GGA-PBE gives the (11$\bar{2}$0) trigonal InScYN$_{3}$ surface (No. 156) (10.1 Å thick layer) a surface energy γ of 1.8 J m⁻².

SevenNet-l3i5 (machine-learned potential) predicts that the (111) surface of L12 TiZn3 (Pm-3m) (4.5 Å film) has a surface energy γ of 1.2 J m⁻².

GGA-PBEsol gives the (11-20) surface of WC-type ZrS (P-6m2) (8.6 Å film) (remark: doubtful: it includes the strain energy of another functional's geometry) a surface energy γ of 1.9 J m⁻².

r²SCAN+D3(BJ) predicts that the (010) monoclinic AlSc$_{3}$N$_{4}$ surface (No. 12) (6.2 Å thick layer) (remark: doubtful: it includes the strain energy of another functional's geometry) has a surface energy γ of 3.0 J m⁻².